Compound	Space group	Case	Method	Ionisation energy [eV]
NaYSSe(11-20) surface	R3m	film 4.0 angstroms in thickness	LDA	5.7